Simulation summary

PBE+D3(BJ) run on Zn3MgS4 [P3m1], (11-20) surface, d_slab = 9.6 Å finished: electron affinity (EA) = 3.32 eV
MS2 run on HgCdSSe [R3m], (11-20) surface, d_slab = 8.5 Å finished: electron affinity (EA) = 4.52 eV
PBEsol run on Al3As2Sb [P3m1], (11-20) surface, 6.2 Å film finished: electron affinity (EA) = 5.10 eV
PBEsol run on Zn3SSe2 [P3m1], (11-20) surface, 6.0 Å film finished: electron affinity (EA) = 3.78 eV